r2SCAN+rVV10 predicts that cubic ordered Cd₀.₇₅Zn₀.₂₅Se (P4̄3m) has a bulk modulus of 57 GPa. DFT (r2SCAN) gives hexagonal Sc₂Ag₃LaO₆ (P6₃/mcm) a volume of 15.5 Å³ per atom. DFT (r2SCAN) predicts that orthorhombic Co₄ThLaB₄ (Cmmm) has a shear modulus of 98 GPa and a Young's modulus of 245 GPa. r2SCAN+U predicts that triclinic NbNi₂O₅ (P1̄) has a volume of 10.6 Å³ per atom.